triclinic Tl2TeO3 in P-1, #2; DFT-HSE06; calculated least direct gap: 3.27 eV; calculated band gap with spin-orbit coupling: 3.02 eV
Sr2Al2S5 in C2/c; DFT-HSE06; calculated least direct gap: 4.49 eV; calculated band gap with spin-orbit coupling: 4.42 eV; density: 2.97 g/cm³; energy above competing phases: 39 meV/atom